First-principles data

At the r2SCAN+rVV10 level, the band of the bend of OH bonded to two Zn (the lower in wavenumber of 2 such; 2 modes per cell) at the reacting site after the step O-MoO2Cl* + H2O → O-MoO2(OH)* + HCl (earlier: MoO2Cl2 binds at O-H and loses Cl as HCl) on amorphous InGaZnO<sub>4</sub> with 6.9 OH/nm² (cell area 1.2 nm²) (remark: such values missed their lab check in r2SCAN+rVV10; one small patch, and a learned potential made the glass; the product may have lower forms) shows a harmonic wavenumber of the band's lowest mode of 764 cm-1, a harmonic wavenumber of the band's highest mode of 780 cm-1, a harmonic wavenumber (as seen by a field normal to the surface) of 777 cm-1 and a harmonic wavenumber (as seen by a field parallel to the surface) of 767 cm-1. At the r2SCAN+rVV10 level, the band of the bend of OH bonded to two Hf (the 2nd highest in wavenumber of 6 such; 2 modes per cell) on amorphous HfO<sub>2</sub> with 6.7 OH/nm² (cell area 1.2 nm²) (remark: such values missed their lab check in r2SCAN+rVV10; one small patch, and a learned potential made the glass) shows a harmonic wavenumber of the band's lowest mode of 926 cm-1, a harmonic wavenumber of the band's highest mode of 956 cm-1, a harmonic wavenumber (as seen by a field normal to the surface) of 927 cm-1 and a harmonic wavenumber (as seen by a field parallel to the surface) of 935 cm-1. At the r2SCAN+rVV10 level, the band of the C-H stretch of CH bonded to two C and Ru (4 modes per cell) at the reacting site before the step O-Ru(EtCp)* + N2H4 → O-Ru(NHNH2)* + EtCpH (earlier: Ru(EtCp)(dmpd) binds at O-H and loses dmpd as Hdmpd; dmpd = 2,4-dimethylpentadienyl) on SiO<sub>2</sub>(101) (α-cristobalite, 4.9 single silanols/nm²) (cell area 1.6 nm²) (remark: such values missed their lab check in r2SCAN+rVV10) shows a harmonic wavenumber of the band's lowest mode of 3192 cm-1 and a harmonic wavenumber of the band's highest mode of 3216 cm-1. According to r2SCAN+rVV10, the band of the antisymmetric Si-C stretch of C bonded to four Si (mixed with the rock of SiH3 bonded to C; the higher in wavenumber of 2 such; 2 modes per cell) at the reacting site after the step Si2H6(g) → SiH3* + SiH3* (at the two atoms of one dimer (bare Si and bare C)) on otherwise H-covered Si(001)-2×1 (2.4 nm² cell) (remark: the product may have lower forms) has a harmonic wavenumber of the band's lowest mode of 713 cm-1 and a harmonic wavenumber of the band's highest mode of 720 cm-1. At the r2SCAN+rVV10 level, the band of the antisymmetric Hf-Cl stretch of Cl bonded to Hf (2 modes per cell) at the reacting site after the step O-H* + HfCl4 → O-HfCl3* + HCl on β-Si<sub>3</sub>N<sub>4</sub>(0001) with 6.0 OH/nm² and 6.0 NH/nm² (cell area 1.5 nm²) (remark: such values missed their lab check in r2SCAN+rVV10; the product may have lower forms; less sure, as it couples to atoms that were held) shows a harmonic wavenumber of the band's lowest mode of 391 cm-1 and a harmonic wavenumber of the band's highest mode of 398 cm-1. According to r2SCAN+rVV10, the band of the bend of OH bonded to Si (7 modes per cell) at the reacting site before the step O-H* + Hf(NMe2)4 → O-Hf(NMe2)3* + HNMe2 on 4H-SiC(0001) surface with each topmost Si atom terminated by one OH group (cell area 1.0 nm²) (remark: an idealized termination) has a harmonic wavenumber of the band's lowest mode of 991 cm-1, a harmonic wavenumber of the band's highest mode of 1044 cm-1, a harmonic wavenumber (as seen by a field normal to the surface) of 1042 cm-1 and a harmonic wavenumber (as seen by a field parallel to the surface) of 1037 cm-1. According to r2SCAN+rVV10, the band of the skeletal bend at CH bonded to two C and Ir (mixed with the bend of CH bonded to two C and Ir; skeletal bend at Ir bonded to two C and 9 Ir; the highest in wavenumber of 4 such; 2 modes per cell) at the reacting site after the step RuCp2 → Ru(C5H5)* + C5H5* on clean Ir(111) surface (cell area 1.0 nm²) (remark: such values missed their lab check in r2SCAN+rVV10; the product may have lower forms) has a harmonic wavenumber of the band's lowest mode of 772 cm-1 and a harmonic wavenumber of the band's highest mode of 777 cm-1. At the r2SCAN+rVV10 level, the band of the antisymmetric stretch of H bonded to Mo and Si (mixed with the symmetric stretch of H bonded to Mo and Si; 2 modes per cell) at the reacting site after the step SiH3(NiPr2) → SiH3* + NiPr2* on clean Mo(110) surface (cell area 1.1 nm²) (remark: such values missed their lab check in r2SCAN+rVV10; the product may have lower forms) shows a harmonic wavenumber of the band's lowest mode of 1028 cm-1 and a harmonic wavenumber of the band's highest mode of 1034 cm-1.